Simulation summary

With rev-vdW-DF2, we obtain for TiBr4 adsorbed on N/Ti-terminated TiN(100) a d_min(Ti–N), adsorbate Ti to surface N of 1.96 angstrom, a d_min(Ti_ads-Ti_surf) of 3.04 angstrom, a d_min(Br–Ti), adsorbate Br to surface Ti of 2.67 angstrom and a d(Ti–Br) in the adsorbate of 2.54 angstrom.